Computed values

PBEsol gives Sc6As2PSe3 (No. 12) a mean atomic volume of 19.4 Å3/atom.
LDA gives Ba2HfZrO6 (Fm-3m) (at 10 GPa) a calculated E_gap of 3.35 eV.